Computed values

Compound; System; Theory; Remark; Height of S above the clean surface's top atoms [Å]; Distance from S to the nearest Sc [Å]; Distance from S to the nearest Si [Å]; Bader charge of S [e]
interstitial S atom beneath the ScSi(010) surface with Sc termination; b > a > c, S at 1.7 atoms nm⁻², most stable site, depth 2.15 to 4.3 Å; rev-vdW-DF2; metastable, as a structure with a displaced host atom lies over 1 eV lower; -3.33; 2.35; 2.43; -1.42